Calculated properties

r2SCAN gives the Mössbauer signal from 119Sn nuclei in monoclinic SnAuAg5 (space group C2/c) a δ(Sn) relative to CaSnO3 or SnO2 of 2.34 mm/s, a QS(Sn) of -1.46 mm/s, a Sn-site Vzz of 17.4 ×10²¹ V/m² and a Sn quadrupolar asymmetry parameter ηQ of 0.27.